Computed values

Compound, Space group, Functional, Theoretical excess of the smallest direct bandgap over the fundamental bandgap at the DD-RSH-CAM level [eV]
In2BeS4, I-42m, DD-RSH-CAM with spin-orbit coupling, 0.00